Computed values

A C atom (bonded to 3 F and C; C-F 1.33 to 1.36 Å, C-C 1.51 Å) of intact adsorbed hexafluoroacetylacetone (enol) on bare monoclinic HfO2(001) (coverage 0.95 per nm²) was studied in PBEsol ΔSCF on r2SCAN+rVV10 geometries (remark: its lab check passed, but had no case like this; the surface is metastable, as it has a lower form; at best metastable, as a reacted form is lower; a bond of the surface opens), where its C 1s binding energy (referenced to the vacuum level of the adsorbate-free surface, calibrated to one measured line) equals 297.73 eV.